Compound & Space group & Functional & Result \\
\hline
Ni1 Sn1 Th1 & F4̄3m & DFT-r2SCAN & number of electrons in occupied 5s states per Sn atom 1.3; occupied Sn 5s band center relative to the valence band maximum -7.20 eV; number of electrons in occupied 5p states per Sn atom 2.9; occupied Sn 5p band center relative to the valence band maximum -1.97 eV \\
Ce1 Cu2 O2 Te2 Y1 & P4mm & DFT-r2SCAN & number of electrons in occupied 5p states per Te atom 4.8; occupied Te 5p band center relative to the valence band maximum -3.91 eV \\
Fe3 Ni4 & I4/mmm & DFT-r2SCAN & number of electrons in occupied 3d states per Fe atom 6.6; Fe 3d-band center vs. EF (occupied states) -3.25 eV; number of electrons in occupied 3d states per Ni atom 8.8; Ni 3d-band center vs. EF (occupied states) -2.22 eV \\
Bi1 Na4 O8 Y3 & R3̄m & DFT-r2SCAN & number of electrons in occupied 4d states per Y atom 1.3; occupied Y 4d band center relative to the valence band maximum -3.02 eV; number of electrons in occupied 6s states per Bi atom 1.7; occupied Bi 6s band center relative to the valence band maximum -8.22 eV; number of electrons in occupied 6p states per Bi atom 1.4; occupied Bi 6p band center relative to the valence band maximum -4.06 eV \\
Ag2 Ca1 La1 & P4/mmm & DFT-r2SCAN & number of electrons in occupied 5d states per La atom 2.5; La 5d-band center vs. EF (occupied states) -1.68 eV; number of electrons in occupied 4f states per La atom 0.1; La 4f-band center vs. EF (occupied states) -1.60 eV; number of electrons in occupied 4d states per Ag atom 9.8; Ag 4d-band center vs. EF (occupied states) -5.02 eV \\
Co4 O8 Yb1 & C2/m & r2SCAN+U & number of electrons in occupied 5d states per Yb atom 1.0; occupied Yb 5d band center relative to the valence band maximum -4.10 eV; number of electrons in occupied 4f states per Yb atom 13.1; occupied Yb 4f band center relative to the valence band maximum -1.91 eV; number of electrons in occupied 3d states per Co atom 7.1; occupied Co 3d band center relative to the valence band maximum -2.64 eV \\
C₇H₈ClNO & P2₁/c & r2SCAN+rVV10 & number of electrons in occupied 2p states per N atom 3.4; occupied N 2p band center relative to the valence band maximum -6.73 eV; number of electrons in occupied 3p states per Cl atom 5.7; occupied Cl 3p band center relative to the valence band maximum -0.24 eV \\
Ni1 Pt1 Ta1 Zn1 & F4̄3m & DFT-r2SCAN & number of electrons in occupied 3d states per Zn atom 10; Zn 3d-band center vs. EF (occupied states) -7.63 eV \\
vacancy-ordered double perovskite cesium hexaiodotellurate & - & r2SCAN+rVV10 & number of electrons in occupied 5p states per Cs atom 6.0; occupied Cs 5p band center relative to the valence band maximum -7.39 eV; number of electrons in occupied 5s states per Te atom 2.0; occupied Te 5s band center relative to the valence band maximum -11.28 eV; number of electrons in occupied 5p states per Te atom 3.2; number of electrons in occupied 5p states per I atom 5.4 \\
Ca2 Ir4 Si3 Zn1 & P4̄m2 & DFT-r2SCAN & number of electrons in occupied 5d states per Ir atom 8.3; Ir 5d-band center vs. EF (occupied states) -3.21 eV; number of electrons in occupied 3d states per Zn atom 9.9; Zn 3d-band center vs. EF (occupied states) -7.49 eV; number of electrons in occupied 3p states per Si atom 3.0; Si 3p-band center vs. EF (occupied states) -4.33 eV \\
As2 Hf2 Ti3 & C2/m & DFT-r2SCAN & number of electrons in occupied 4p states per As atom 3.8; As 4p-band center vs. EF (occupied states) -4.39 eV \\
Al5 Ba1 Pt3 & Cmcm & DFT-r2SCAN & number of electrons in occupied 5p states per Ba atom 6.0; Ba 5p-band center vs. EF (occupied states) -13.34 eV; number of electrons in occupied 5d states per Pt atom 9.1; Pt 5d-band center vs. EF (occupied states) -4.02 eV; number of electrons in occupied 3p states per Al atom 2.2; Al 3p-band center vs. EF (occupied states) -3.80 eV \\
PbCuO2Cl & Cmcm & r2SCAN+U & number of electrons in occupied 6s states per Pb atom 1.9; occupied Pb 6s band center relative to the valence band maximum -5.69 eV; number of electrons in occupied 6p states per Pb atom 0.9; occupied Pb 6p band center relative to the valence band maximum -3.01 eV; number of electrons in occupied 3d states per Cu atom 9.0; occupied Cu 3d band center relative to the valence band maximum -4.37 eV \\
Ba2Cu2Sn & C2/c & DFT-r2SCAN & number of electrons in occupied 5p states per Sn atom 4.0; Sn 5p-band center vs. EF (occupied states) -1.72 eV \\
La12RuIr6 & R-3 & DFT-r2SCAN & number of electrons in occupied 5d states per La atom 2.1; La 5d-band center vs. EF (occupied states) -2.17 eV; number of electrons in occupied 4f states per La atom 0.2; La 4f-band center vs. EF (occupied states) -2.24 eV; number of electrons in occupied 4d states per Ru atom 7.4; Ru 4d-band center vs. EF (occupied states) -2.22 eV \\
Ga1 Ni1 Sc2 & Fm3̄m & DFT-r2SCAN & number of electrons in occupied 4p states per Ga atom 2.8; Ga 4p-band center vs. EF (occupied states) -2.29 eV \\
Mg3InSe4 & P-43m & r2SCAN+rVV10 & number of electrons in occupied 5s states per In atom 1.5; In 5s-band center vs. EF (occupied states) -5.29 eV; number of electrons in occupied 5p states per In atom 1.4; number of electrons in occupied 4p states per Se atom 5.2; Se 4p-band center vs. EF (occupied states) -4.34 eV \\
B5 In1 Ir6 & C2/m & DFT-r2SCAN & number of electrons in occupied 2p states per B atom 2.5; B 2p-band center vs. EF (occupied states) -5.34 eV \\
Ta2NbCr & P4/mmm & DFT-r2SCAN & number of electrons in occupied 5d states per Ta atom 3.9; Ta 5d-band center vs. EF (occupied states) -1.98 eV; number of electrons in occupied 4d states per Nb atom 4.4; Nb 4d-band center vs. EF (occupied states) -1.84 eV; number of electrons in occupied 3d states per Cr atom 5.2; Cr 3d-band center vs. EF (occupied states) -1.49 eV \\
Ge1 O6 Ti2 & P4₂/mnm & DFT-r2SCAN & number of electrons in occupied 3d states per Ti atom 1.9; occupied Ti 3d band center relative to the valence band maximum -3.73 eV; number of electrons in occupied 4s states per Ge atom 0.6; occupied Ge 4s band center relative to the valence band maximum -8.03 eV; number of electrons in occupied 4p states per Ge atom 0.9; occupied Ge 4p band center relative to the valence band maximum -5.22 eV \\
O6 Os1 Ra2 & Fm3̄m & DFT-r2SCAN & number of electrons in occupied 5d states per Os atom 4.6; occupied Os 5d band center relative to the valence band maximum -5.17 eV; number of electrons in occupied 2p states per O atom 4.9; occupied O 2p band center relative to the valence band maximum -1.74 eV \\
chromium monoarsenide & P6₃/mmc & DFT-r2SCAN & number of electrons in occupied 3d states per Cr atom 4.9; Cr 3d-band center vs. EF (occupied states) -2.88 eV; number of electrons in occupied 4s states per As atom 1.6; As 4s-band center vs. EF (occupied states) -11.76 eV; number of electrons in occupied 4p states per As atom 3.8; As 4p-band center vs. EF (occupied states) -3.83 eV \\
Ba7 In1 O2 Sb2 & I4/mmm & r2SCAN+rVV10 & number of electrons in occupied 5s states per Sb atom 1.8; Sb 5s-band center vs. EF (occupied states) -8.64 eV; number of electrons in occupied 5p states per Sb atom 4.8; Sb 5p-band center vs. EF (occupied states) -1.86 eV; number of electrons in occupied 2p states per O atom 5.3; O 2p-band center vs. EF (occupied states) -3.66 eV \\
Eu1 P2 Rh2 & I4/mmm & DFT-r2SCAN & number of electrons in occupied 5d states per Eu atom 2.0; number of electrons in occupied 4f states per Eu atom 6.7; Eu 4f-band center vs. EF (occupied states) -0.52 eV; number of electrons in occupied 4d states per Rh atom 8.3; Rh 4d-band center vs. EF (occupied states) -3.41 eV; number of electrons in occupied 3p states per P atom 3.4 \\